[r2SCAN] orthorhombic B4Cr3 (Immm): optical absorption per unit volume of a small spherical particle in water between 400 and 700 nm = 15 μm²/μm³, optical absorption per unit volume of a small spherical particle in water between 700 and 1350 nm = 4.4 μm²/μm³